Formula	Case	Functional	Remark	Distance of closest approach (at 1 eV) [Å]	Distance of closest approach (at 3 eV) [Å]	Distance of closest approach (at 10 eV) [Å]	Distance of closest approach (at 30 eV) [Å]	Distance of closest approach (at 100 eV) [Å]	Distance of closest approach (at 300 eV) [Å]
pair of neutral Lu and Au atoms in vacuum	lowest electronic state found, head-on collision, vs. center-of-mass energy	scalar-relativistic PBE0	not checked against measurements	1.947	1.868	1.701	1.487	1.225	0.993
pair of neutral Sc and Sn atoms in vacuum	lowest electronic state found, head-on collision, vs. center-of-mass energy	scalar-relativistic PBE0	not checked against measurements	2.073	1.925	1.688	1.428	1.121	0.845